Task: estimate the ωB97M-V/C-PCM//B3LYP-D4 result for the aqueous cleavage of the Si-Sb bond of SiH2(OH)-SbH2 (a cluster model of antimony-doped silicon) by HF (3 extra explicit H2O, [etchant] = 1 M, associative pathway) (remark: this method missed its lab check).
Answer: ΔG of the reactant complex vs. separated reactants (25 °C) 24.4 kJ/mol, first transition-state Gibbs energy referenced to infinitely separated reactants (silicon–fluorine bond formation and 2 hydrogen transfers, 25 °C) 61.4 kJ/mol, Gibbs energy change from the separated reactants to the first intermediate (adduct) at 25 °C 54.7 kJ/mol, ΔG(IM2) relative to isolated reactants (bond cleaved, new group on central atom, T = 25 °C) 31.3 kJ/mol and Gibbs free energy of the product complex relative to the separated reactants at 25 °C -68.7 kJ/mol

Task: estimate the r2SCAN-D4/SMD//B3LYP-D4 result for the aqueous Si(CH$_2$SiH$_3$)(OH)$_2$-NHSiH$_3$ + OH⁻ reaction (Si–N cleavage, SiCN cluster model) (3 extra explicit H2O, [etchant] = 1 M, associative pathway) (remark: this method missed its lab check).
Answer: ΔG of the reactant complex vs. separated reactants (25 °C) -14.5 kJ/mol, ΔG‡(TS1) vs. separated reactants (Si–O formation, 25 °C) 49.4 kJ/mol, free energy of the adduct intermediate relative to the isolated reactants at 25 °C 28.2 kJ/mol, ΔG(TS2, Si–N cleavage + H transfer) vs. separated reactants at 25 °C 52.1 kJ/mol and Gibbs free energy of the product complex relative to the separated reactants at 25 °C -46.2 kJ/mol

Task: estimate the PBE0-D3(BJ)/SMD//B3LYP-D4 result for water attack on cluster-modeled SiCN (Si(NH$_2$)$_3$-N(CH$_3$)SiH$_3$) with Si-N bond rupture in aqueous solution (microsolvated by 3 additional waters, in pure water, associative channel) (remark: this method missed its lab check).
Answer: ΔG of the reactant complex vs. separated reactants (25 °C) -0.1 kJ/mol, ΔG‡(TS1) vs. separated reactants (Si–O formation, 25 °C) 77.2 kJ/mol, Gibbs energy change from the separated reactants to the first intermediate (adduct) at 25 °C -2.3 kJ/mol, Gibbs free energy change from the isolated reactants to the second transition state (hydrogen transfer) at 25 °C 19.4 kJ/mol, ΔG(separated reactants → adduct Int2) at 25 °C 16.4 kJ/mol and G$_{rel}$ of the 3rd TS (H transfer, T = 25 °C, zero at separated reactants) 52.0 kJ/mol

Task: estimate the r2SCAN-D4/SMD//B3LYP-D4 result for the aqueous cleavage of the Al-O bond of Al(OH)2(H2O)-OSi(OH)3 (a cluster model of a silicate of Al) by NH2OH (by its O) (3 additional explicit water molecules, 1 M etchant, pathway in which the metal first binds the incoming group) (remark: this method missed its lab check; includes the metal's uptake of water; the metal may hold too few waters; forms with a further bridge, which can be much lower, were left out).
Answer: ΔG of the reactant complex vs. separated reactants (25 °C) -39.9 kJ/mol, ΔG‡(TS1) vs. separated reactants (Al–O formation, 25 °C) -0.5 kJ/mol, ΔG(INT1) at 25 °C relative to separated reactants (scissile bond intact, incoming non-water ligand coordinated to the metal) -33.4 kJ/mol, ΔG‡ of TS2 (2 H transfers) measured from the separated reactants at 25 °C 5.8 kJ/mol, Gibbs energy of the 2nd intermediate with respect to the infinitely separated reactants at 25 °C (bond retained, new group other than water coordinated to the metal) -7.6 kJ/mol and ΔG(separated reactants → Al-O cleavage TS3) at 25 °C 0.9 kJ/mol

Q: What does ωB97M-V/C-PCM//B3LYP-D4 give for the aqueous cleavage of the In-O bond of In(OH)2(H2O)-OSn(OH)3 (a cluster model of an oxide of In, Ga, Zn or Sn, such as IGZO or ITO) by acid hydrolysis with H3O⁺ (1 M etchant, +3 explicit H2O, hydrolytic cleavage) (remark: this method missed its lab check; includes the metal's uptake of water; the metal may hold too few waters; forms with a further bridge, which can be much lower, were left out)?
A: The ΔG of the reactant complex vs. separated reactants (25 °C) is -130.4 kJ/mol, the Gibbs energy of the activated complex for indium–oxygen bond rupture minus that of the isolated reactants at 25 °C is -61.9 kJ/mol and the Gibbs free energy of the product complex relative to the separated reactants at 25 °C is -64.9 kJ/mol.

Q: What does ωB97M-V/C-PCM//B3LYP-D4 give for Si–C bond cleavage by aqueous HF$_2$⁻ in the low-k organosilicate cluster model SiF$_3$-CH$_3$ (3 extra explicit H2O, [etchant] = 1 M, associative pathway) (remark: this method missed its lab check)?
A: The ΔG of the reactant complex vs. separated reactants (25 °C) is 33.5 kJ/mol, the ΔG‡(TS1) vs. separated reactants (Si–F formation, 25 °C) is 34.7 kJ/mol, the Gibbs energy change from the separated reactants to the first intermediate (adduct) at 25 °C is 11.4 kJ/mol, the ΔG$_{TS2}$ (Si-F bond forming + H transfer, T = 25 °C, relative to the free reactants) is 36.6 kJ/mol, the ΔG(separated reactants → adduct Int2) at 25 °C is 40.8 kJ/mol and the Gibbs energy of the third transition state relative to the separated reactants (Si-C breaks and 2 H transfers, 25 °C) is 113.4 kJ/mol.

Task: estimate the ωB97M-V/SMD//B3LYP-D4 result for Si-H cleavage by HF(aq) in Si(OH)F$_2$-H (3 extra explicit H2O, [etchant] = 1 M, associative pathway) (remark: this method missed its lab check).
Answer: ΔG of the reactant complex vs. separated reactants (25 °C) 21.2 kJ/mol, ΔG at 25 °C from the separated reactants to the first transition state (Si–F bond formation with hydrogen transfer) 29.5 kJ/mol, free energy of the adduct intermediate relative to the isolated reactants at 25 °C 13.6 kJ/mol, ΔG(TS2) vs. separated reactants (Si-H breaks, 2 H transfers, 25 °C) 63.7 kJ/mol and Gibbs free energy of the product complex relative to the separated reactants at 25 °C -66.4 kJ/mol

Q: What does LC-ωPBE-D3(BJ)/SMD//B3LYP-D4 give for the aqueous cleavage of the Ge-N bond of Ge(OH)3-NH2 (a cluster model of the oxidised surface of a nitride of Ge) by H2O2 (keeping its O-O bond) (3 further explicit waters, etchant at 1 mol/L, associative path) (remark: this method missed its lab check)?
A: The ΔG of the reactant complex vs. separated reactants (25 °C) is 14.9 kJ/mol, the first transition-state Gibbs energy referenced to infinitely separated reactants (germanium–oxygen bond formation and 2 hydrogen transfers, 25 °C) is 48.8 kJ/mol, the Gibbs energy change from the separated reactants to the first intermediate (adduct) at 25 °C is -9.9 kJ/mol, the Gibbs free energy change ΔG on going from the separated reactants to the second TS (Ge–O bond formation) at 25 °C is 29.2 kJ/mol, the ΔG(separated reactants → adduct Int2) at 25 °C is 21.2 kJ/mol and the ΔG‡ of TS3 (step with 3 H transfers) with respect to the separated reactants at 25 °C is 38.8 kJ/mol.

Task: estimate the PBE0-D3(BJ)/SMD//B3LYP-D4 result for the aqueous cleavage of the In-N bond of [In(OH)3-NH2]⁻ (a cluster model of InN in an alkali) by H2O2 (keeping its O-O bond) (3 additional explicit water molecules, 1 M etchant, pathway in which the metal first binds the incoming group) (remark: this method missed its lab check; includes the metal's uptake of water; the metal may hold too few waters).
Answer: ΔG of the reactant complex vs. separated reactants (25 °C) -64.0 kJ/mol, first transition-state Gibbs energy referenced to infinitely separated reactants (indium–oxygen bond formation and 2 hydrogen transfers, 25 °C) -44.4 kJ/mol, intermediate free energy referenced to the free reactants (bond not yet broken, entering group other than water bonded to the metal, 25 °C) -63.4 kJ/mol, ΔG$_{TS2}$ relative to the free reactants (In-N breaking, T = 25 °C) -30.1 kJ/mol and Gibbs free energy of the product complex relative to the separated reactants at 25 °C -44.1 kJ/mol

Q: What does DLPNO-CCSD(T)/CBS//B3LYP-D4 plus ωB97M-V/SMD solvation give for the aqueous-phase reaction of HF with Si(SiH$_3$)F$_2$-SiH$_3$ (Si cluster model) that breaks the Si-Si bond (3 extra explicit H2O, [etchant] = 1 M, associative pathway) (remark: this method missed its lab check)?
A: The ΔG of the reactant complex vs. separated reactants (25 °C) is 28.0 kJ/mol, the ΔG at 25 °C from the separated reactants to the first transition state (Si–F bond formation with hydrogen transfer) is 31.5 kJ/mol, the free energy of the adduct intermediate relative to the isolated reactants at 25 °C is 27.9 kJ/mol, the free energy of the second transition state (Si–Si bond breaking, 2 hydrogen transfers) with respect to the isolated reactants at 25 °C is 84.6 kJ/mol and the Gibbs free energy of the product complex relative to the separated reactants at 25 °C is -84.2 kJ/mol.

Q: What does r2SCAN-D4/SMD//B3LYP-D4 give for the aqueous oxidation of the Si-Si bond of SiH2(OH)-SiH3 (a cluster model of silicon) by H2O2 (3 further explicit waters, etchant at 1 mol/L, multistep oxidation) (remark: this method missed its lab check)?
A: The ΔG of the reactant complex vs. separated reactants (25 °C) is 16.4 kJ/mol, the first transition-state Gibbs energy referenced to infinitely separated reactants (silicon–oxygen bond formation and 2 hydrogen transfers, 25 °C) is 58.1 kJ/mol, the Gibbs energy change from the separated reactants to the first intermediate (adduct) at 25 °C is 55.5 kJ/mol, the ΔG‡ of TS2 (2 H transfers) measured from the separated reactants at 25 °C is 57.2 kJ/mol, the ΔG(separated reactants → adduct Int2) at 25 °C is 34.2 kJ/mol and the Gibbs energy of the third transition state relative to the separated reactants (Si-O forms, Si-Si breaks, O-O breaks and H transfer, 25 °C) is 42.5 kJ/mol.

Task: estimate the r2SCAN-D4/SMD//B3LYP-D4 result for the aqueous reaction Si(OH)F$_2$-NHSiH$_3$ + F⁻ (Si–N cleavage, SiN_x cluster model) (3 extra explicit H2O, [etchant] = 1 M, associative pathway) (remark: this method missed its lab check).
Answer: ΔG of the reactant complex vs. separated reactants (25 °C) 4.9 kJ/mol, first transition-state Gibbs energy referenced to infinitely separated reactants (silicon–oxygen bond formation and 2 hydrogen transfers, 25 °C) 28.4 kJ/mol, Gibbs energy change from the separated reactants to the first intermediate (adduct) at 25 °C 13.1 kJ/mol, ΔG‡ of TS2 (2 H transfers) measured from the separated reactants at 25 °C 21.0 kJ/mol, ΔG(separated reactants → adduct Int2) at 25 °C -3.6 kJ/mol and G(TS3, Si-F forming) − G(separated reactants) at 25 °C 36.7 kJ/mol